amorphous Ga-Zn-O with Ga:Zn = 2:1, O atom (bonded to 2 Ga and 1 Zn at 1.80 to 1.92 Å), defect-free, melt-quenched sample 5
functional: HSE06 on r²SCAN geometries
remark: such values missed their lab check; a learned potential made the glass
¹⁷O quadrupole coupling constant (C_Q): 4.78 MHz

C$_{6}$H$_{6}$⁺ formation by elimination of neutral Fe(C$_{4}$H$_{6}$) from gas-phase Fe(C$_{6}$H$_{6}$)(C$_{4}$H$_{6}$)⁺, ligand: butadiene
functional: ωB97M-V//ωB97X-D3(BJ)
remark: not checked against measurements; the double hybrid and the other functionals disagree
energy change on dissociation at 0 K: 5.06 eV

reaction Rh(EtCp)(cod)* + O* → Rh(cyclo[C(CHCH3)CHCHCHCH])(cod)* + OH* on Rh(211), cod: 1,5-cyclooctadiene
functional: rev-vdW-DF2
remark: this method puts whole depositions too far uphill; an adsorbate's ring lies on the surface, and has nearly left its metal; a bond is so stretched that an adsorbate may be little more than its pieces
reaction energy relative to isolated adsorbed species, without coadsorbate interactions: -1.25 eV

a free-standing (112) film of 8 cation layers cut from tetragonal (P42/nmc) Hf0.5Zr0.5O2, indexed on a 3.6 × 3.6 × 5.2 Å cell, Hf and Zr in alternate planes, with 2 H2O taken up on each face per 37 Å² cell
functional: LDA on r²SCAN+rVV10 geometries
remark: the same calculation in r2SCAN+rVV10 missed its lab check; it may have no barrier to the lower form; only metastable
surface energy γ (mean of both faces, relative to the crystal and free H2O at 0 K): 0.12 J m-2

Si(100)-(2×1), with one H on each dimer atom, reaction Si-H* + Ta(NMe2)5 → Si-NMe2* + TaH(NMe2)4 (ligand's swap with surface hydrogen), 1.18 nm² cell
functional: r²SCAN+rVV10
saddle-point distance R(Si···N) of the bond formed in the reaction: 2.41 angstrom
saddle-point distance R(Ta···H) of the bond formed in the reaction: 2.84 angstrom
saddle-point distance R(Si···H) of the bond broken in the reaction: 1.52 angstrom
saddle-point distance R(Ta···N) of the bond broken in the reaction: 2.16 angstrom

Co (P63/mmc), step along [0001] on the (10-10) surface, unreconstructed, terrace ending in a close pair of planes, one layer high, from the vicinal (2-1-10) surface with terraces 3.7 Å wide, second lowest-energy edge termination in PBEsol, whose least coordinated atom is Co with 5 neighbours
functional: DFT (PBEsol)
E$_{step}$(unrelaxed) − E$_{step}$(relaxed) per step period: 138 meV
number of missing neighbors within 2.92 Å per step period, in excess of those of the terraces: 5
translational period parallel to the ledge: 3.96 angstrom
height of the surface step: 2.13 angstrom

elementary step AlH(CH$_{3}$)$_{2}$(ads) → Al(CH$_{3}$)$_{2}$(ads) + H(ads) on NiAl(110) terminated by both Al and Ni, at a 1-dimethylamino-2-propoxide precoverage of 2.4 nm⁻², 1.64 nm² cell, dmap: 1-dimethylamino-2-propoxide
functional: r²SCAN+rVV10//rev-vdW-DF2
remark: the same calculation in rev-vdW-DF2 missed its lab check on clean surfaces' barriers; the layer has a lower arrangement that the search missed; any barrier to entering the layer is left out; only an estimate, as no saddle converged; the top lies below the separated reactants or products
E$_{TS}$ − E(gas-phase reactant): -2.12 eV

the reaction CH2C(CH)CH* → CH2CCH* + CH* on Al/Ru-terminated RuAl(110)
functional: r²SCAN+rVV10//rev-vdW-DF2
remark: the same calculation in rev-vdW-DF2 missed its lab check; the slab's lower magnetic state isn't used
reaction barrier measured from the adsorbed reactant: 0.24 eV

iridium monosilicide (Pnma, orthorhombic), Cl interstitial migration
functional: RPBE on rescaled r²SCAN geometries
remark: not checked against measurements; the small cell strains the interstitial, raising its energy; the small cell strains the saddle, raising its energy
migration energy for three-dimensional diffusion excluding zero-point energy: 1.17 eV
3D diffusion barrier with r2SCAN zero-point correction: 1.16 eV

In-Ga-Zn oxide (amorphous, 2:3:1 metal atomic ratio), O atom (bonded to 1 In, 1 Ga and 1 Zn; 2.90 Å from the defect) at an O vacancy holding one H (charge -1; as H on metal; the missing O was bonded to 2 In, 1 Ga and 1 Zn; nearest metals In at 1.7 Å, Zn at 2.2 Å, Ga at 2.3 Å, In at 3.1 Å and Ga at 3.4 Å)
functional: r2SCAN meta-GGA
remark: such values missed their lab check; a learned potential made the glass; it may ionize in a larger cell; metals trap two of the electrons, and in HSE06 such forms are almost never as stable as charge +1
¹⁷O quadrupole coupling constant (C_Q): 4.88 MHz
quadrupolar asymmetry: 0.17

substitutional Sc on the Ta site 0.9 Å below the N-terminated ε-TaN(10$\bar{1}$1) surface
functional: rev-vdW-DF2
z(Sc) − z(top atoms of clean surface): -0.71 angstrom
shift of Sc from its lattice site: 0.17 angstrom
minimum Sc–N interatomic distance: 2.12 angstrom
minimum Sc–Ta interatomic distance: 3.01 angstrom
q$_{Bader}$(Sc): 1.59 e
maximum relaxation distance of any host atom: 0.21 angstrom

ferroelectric o-phase (Pca21) HfO$_{2}$ (001) layer between two grounded W (110) contacts, 8 cation planes thick, bcc W strained to fit the film, abrupt single-domain model, polarization counted from cubic fluorite, polarized from bottom to top, with one O moved from the film's outermost layer into the electrode at the top interface, one per 79 Å², neutral cell
functional: r²SCAN+rVV10
remark: not checked against measurements
minimum vacancy–tungsten separation after structural relaxation: 2.07 angstrom
minimum vacancy–oxygen separation after structural relaxation: 2.17 angstrom
minimum vacancy–hafnium separation after structural relaxation: 2.04 angstrom
distance from the moved O to the nearest W after relaxation: 1.96 angstrom

amorphous In-Ga-O with In:Ga = 1:2, In atom (bonded to 6 O; 2.61 Å from the defect) at interstitial H (charge +1; as a hydroxyl; nearest metals Ga at 2.3 Å, In at 2.6 Å, In at 2.6 Å, Ga at 2.7 Å and Ga at 2.7 Å)
functional: LAK on r²SCAN geometries
remark: such values missed their lab check, which had only other elements; a learned potential made the glass; the sign means little, as η is near 1
indium-115 quadrupolar coupling C_Q: 205 MHz

amorphous In-Ga-Zn oxide (In:Ga:Zn = 1:1:4), O atom (bonded to 1 In, 1 Ga and 2 Zn; 2.93 Å from the defect) at an O vacancy holding one H (charge -1; as H on metal; the missing O was bonded to 1 In, 1 Ga and 2 Zn; nearest metals Ga at 1.9 Å, Zn at 2.1 Å, In at 2.4 Å, Zn at 2.6 Å and In at 3.3 Å)
functional: LAK on r²SCAN geometries
remark: such values missed their lab check; a learned potential made the glass; it may ionize in a larger cell; metals trap two of the electrons, and in HSE06 such forms are almost never as stable as charge +1
¹⁷O quadrupole coupling constant (C_Q): -2.42 MHz

amorphous-phase ZrF$_{4}$, reaction Zr(acac)3* + F* + Hacac(g) → Zr(acac)4* + HF(g) at a top Zr atom (originally bonded to 6 F), 1.39 nm^2 surface supercell
functional: HSE06-D3(BJ)//r²SCAN+rVV10
remark: not checked against measurements; a state may be metastable; crowded by its periodic images; one site of one small amorphous model
reaction energy of the ligand uptake step: 0.79 eV

an O vacancy near the interface of nitrided SiO2 on Si(001), 2.7 Å into the amorphous SiO2 from interface 1, at a site bonded to 2 Si, Fermi level at the VBM of Si, against O2 molecules
functional: r2SCAN meta-GGA
remark: one site in one model; not checked against measurements
defect formation energy E$_{f}$ for q = +2: 8.60 eV
defect formation energy E$_{f}$ for q = +1: 7.23 eV
defect formation energy E$_{f}$ for q = 0: 5.41 eV

short-circuited TiN(111)/ZrO$_{2}$(001)/TiN(111) capacitor with a polar Pca2_1 film and Ti-terminated electrodes, 8 cation planes thick, rock-salt TiN strained to fit the film, abrupt single-domain model, polarization counted from cubic fluorite, with 1/2 H added for each outermost cation at its top interface, polarized toward the top interface
functional: r²SCAN+rVV10
remark: not checked against measurements; includes any change in the interface's reconstruction
H incorporation energy at the interface vs. the stoichiometric interface and H$_{2}$ at 0 K (uncorrected): -0.93 eV per H added

clean anatase TiO$_{2}$(101) surface, Si atom (bonded to H and 3 N) of intact adsorbed SiH(NMe2)3, surface concentration Γ = 0.86 nm⁻²
functional: r²SCAN ΔSCF on r²SCAN+rVV10 geometries
remark: its lab check passed, but had no case like this; at best metastable, as a reacted form is lower
Si 2p3/2 binding energy (referenced to the vacuum level of the adsorbate-free surface, calibrated to one measured line): 107.24 eV

hydroxylated α-Al$_{2}$O$_{3}$(0001) surface with 15.3 bridging OH groups per nm², band of the bend of OH bonded to two Al and Hf (the higher in wavenumber of 2 such; 2 modes per cell) at the reacting site before the step O-H* + O-Hf(OH)3* → (O)2Hf(OH)2* + H2O (earlier: HfCl4 binds at O-H and loses Cl as HCl, then H2O replaces the grafted group's Cl with OH, releasing HCl (three times)), supercell cross-section 1.4 nm²
functional: r²SCAN+rVV10
remark: such values missed their lab check in r2SCAN+rVV10
mean harmonic wavenumber weighted by IR intensity: 1081 1/cm
ν̃_harm with H replaced by ²H: 810 1/cm

[Sn(CH$_{2}$N$_{5}$)(OH)(H$_{2}$O)$_{2}$] in water, distorted seesaw, singlet, ligand bound by 1 ring N; ligand, in any protonation state: 5-aminotetrazolate
functional: B3LYP-D4/C-PCM with no outer waters
harmonic frequency of the highest-energy normal mode: 3803 1/cm

amorphous-phase HfOF$_{2}$, reaction Hf* + TMEDA(g) → Hf(TMEDA)* (TMEDA = tetramethylethylenediamine) at a top Hf atom (originally bonded to 6 F), 1.39 nm^2 surface supercell
functional: RPBE//r²SCAN+rVV10
remark: not checked against measurements; one site of one small amorphous model
reaction energy of the ligand uptake step: -0.33 eV

amorphous In-Zn-O with In:Zn = 1:5, Zn atom (bonded to 3 O and 1 H; to 4 O without the defect; 1.69 Å from the defect) at an O vacancy holding two H (charge +2; as one H on metal and a hydroxyl; the missing O was bonded to 4 Zn; nearest metals Zn at 1.9 Å, Zn at 2.0 Å, Zn at 2.2 Å, Zn at 2.4 Å and Zn at 2.7 Å)
functional: r2SCAN meta-GGA
remark: not checked against measurements; a learned potential made the glass; without the cell's charged background, about 0.2 eV higher per unit of positive charge; with the core hole its sign may differ
Zn 1s XPS binding energy shift (initial-state approximation) referenced to the mean of all Zn sites in the defect-free film: 0.57 eV
initial-state Zn 1s core-level binding energy shift relative to the same atom in the defect-free structure: 0.73 eV

amorphous In-Ga oxide (In:Ga = 1:1), Ga atom (bonded to 4 O; 3.88 Å from the defect) at an O vacancy (charge +2; the missing O was bonded to 2 In and 1 Ga; nearest metals In at 2.3 Å, In at 2.4 Å, Ga at 3.3 Å, In at 3.4 Å and In at 3.6 Å)
functional: r2SCAN meta-GGA
remark: not checked against measurements; a learned potential made the glass; without the cell's charged background, about 0.2 eV higher per unit of positive charge; with the core hole its sign may differ
Ga 1s XPS binding energy shift (initial-state approximation) referenced to the mean of all Ga sites in the defect-free film: 0.22 eV
initial-state Ga 1s core-level binding energy shift relative to the same atom in the defect-free structure: 0.04 eV

C on O's site with added H near the interface of amorphous Al2O3 on amorphous In3GaZn2O8, 2.3 Å into the amorphous In3GaZn2O8 from interface 1
functional: HSE06 hybrid DFT
remark: one site in one model; its depth differs with its charge
total spin magnetisation in charge state +1: 0.00 μB